Simulation summary

Within ωB97M-V//ωB97X-D3(BJ), gaseous Co(vtms)(CO)2(NO) (name: dicarbonyl(nitrosyl)(vinyltrimethylsilane)cobalt) (remark: spin-contaminated) is found to have a Co 3d contribution to the orbital occupied by the extra electron at the optimized anion geometry of 39 %, a N 2p contribution to the orbital occupied by the extra electron at the optimized anion geometry of 25 %, a C 2p contribution to the orbital occupied by the extra electron at the optimized anion geometry of 16 %, an O 2p contribution to the orbital occupied by the extra electron at the optimized anion geometry of 13 % and a root-mean-square (RMS) radius of the orbital occupied by the extra electron in the geometry-optimized anion of 1.8 angstrom.